{"formula": "hexagonal Ti6Sb2S", "sg": "P-62m", "xc": "r²SCAN", "universal anisotropy index A^U": 0.21}
{"formula": "cubic MgNiRhIn", "sg": "F-43m", "xc": "r²SCAN", "universal anisotropy index A^U": 5.5}